Crystal; Space group; Method; K0 [GPa]
KAuHg; C2/m; DFT-r2SCAN; 30
Cs2SrF4; I4/mmm, #139; DFT-r2SCAN; 34
Zr4GeSi7; P-1, #2; DFT-r2SCAN; 129
CaSi2; I41/amd; DFT-r2SCAN; 66
CuGa8(BF4)7F4; P1, #1; DFT-r2SCAN; 8
Cu3AsSe4; P-43m; DFT-r2SCAN; 69
Cs2Pd3S4; Fmmm; r2SCAN+rVV10; 30
Ba16CaMn7I48; P-1, #2; r2SCAN+U+rVV10; 21
Mg2GaPN4; Pc, #7; r2SCAN+rVV10; 174
Cu3AsSe3S; Cm; DFT-r2SCAN; 71
Sc2Ti2O7; C2/m, #12; DFT-r2SCAN; 147
Ag3BeTe4; I-42m, #121; DFT-r2SCAN; 49